| Compound | Space group | Method | Refractive index at 589 nm at 39° to the c axis | Index of refraction for b-polarized light (589 nm) | n (λ = 589 nm, E at 51° to a) |
|---|---|---|---|---|---|
| Cs2RbInO3 | C2/m | r²SCAN+rVV10 shifted to the HSE06 gap | 1.82 | 1.86 | 1.87 |